CoNbSi2 [Pmmm] by PBE -> average DOS within approximately ±0.2 eV of the Fermi level 0.761 states/eV per atom, average Fermi velocity 3.039 10⁵ m/s
Ni2GaBi [Pmn21], +1.5% uniaxial strain along [001] by PBE -> average DOS within approximately ±0.2 eV of the Fermi level 0.614 states/eV per atom, strain energy 0.878 meV/atom, uniaxial stress (+ tensile, − compressive) 0.946 GPa
AuAg2Sn [No. 25], biaxially strained by +0.8% in the (010) plane by SCAN -> average DOS within approximately ±0.2 eV of the Fermi level 0.279 states/eV per atom
Sr2ZrNbO6 [No. 123], under 4 GPa pressure by LAK -> average DOS within approximately ±0.2 eV of the Fermi level 0.235 states/eV per atom